Computed values

the Nb2CN (10-10) surface in P-3m1 (10.4 Å thin film) was studied in LDA, where its density of states within about 0.2 eV of the Fermi level equals 0.386 states/eV per atom.